Calculated properties

According to optB86b-vdW, the (110) surface of tetragonal RuIrO4 (space group I41md) (slab thickness = 4.5 Å) has a density of electronic states g(E) within roughly 0.2 eV on either side of the Fermi level of 0.883 states/eV per atom. At the PBEsol level, the (100) surface of tetragonal MgMnCu2S4 (space group I-42m) (slab thickness = 5.3 Å) shows a density of electronic states g(E) within roughly 0.2 eV on either side of the Fermi level of 0.215 states/eV per atom, a spin polarisation in the vicinity of the Fermi level of 100 % and a largest local spin magnetic moment μ_spin of 2.660 μB. According to r2SCAN+SOC, the (001) surface of orthorhombic BaY3Ru (space group Pmma) (slab thickness = 13.3 Å) has a density of electronic states g(E) within roughly 0.2 eV on either side of the Fermi level of 1.040 states/eV per atom. According to optB88-vdW, a (100) film of Nb8V2Mo (about 8 Å thick (on the ordered crystal's own axes), with Ta for the outermost V) has a density of electronic states g(E) within roughly 0.2 eV on either side of the Fermi level of 1.120 states/eV per atom. At the HSE06 level, the (110) surface of NbCuAl (space group I4mm) (16.2 Å film) shows a density of electronic states g(E) within roughly 0.2 eV on either side of the Fermi level of 0.324 states/eV per atom. According to r2SCAN, the (10-10) surface of hexagonal Ba2Al (space group P-62m) (slab thickness = 7.6 Å) has a density of electronic states g(E) within roughly 0.2 eV on either side of the Fermi level of 1.401 states/eV per atom. At the r2SCAN level, the (10-11) surface of Pt2CuIn4 (space group R-3m) (3.7 Å film) shows a density of electronic states g(E) within roughly 0.2 eV on either side of the Fermi level of 0.516 states/eV per atom. According to r2SCAN, rhombohedral Co4Pd2Ni (space group R3m) has a density of electronic states g(E) within roughly 0.2 eV on either side of the Fermi level of 0.942 states/eV per atom, a spin polarisation in the vicinity of the Fermi level of -66.90 % and a largest local spin magnetic moment μ_spin of 2.098 μB.